Calculations on trigonal In2Ge3SiS2 in P3m1 with r2SCAN+rVV10 yield an enthalpy of formation of -0.3 eV/atom.